With r2SCANh, we obtain for Sr2CuSb [Fm-3m] a cell volume per atom of 30 Å³/atom.
Calculations on tetragonal Y₂AgCd [P4/mmm, #123] with mBEEF yield a cell volume per atom of 25 Å³/atom.
Calculations on trigonal ZrTaC₂ [P-3m1, #164] with HSEsol yield a cell volume per atom of 12 Å³/atom.
Calculations on tetragonal Ru₂NiAl₃ [P4/mmm, #123] (under uniaxial strain of -1.6% in the [001] direction) with MACE-MPA-0 (machine-learned potential) yield a cell volume per atom of 13 Å³/atom.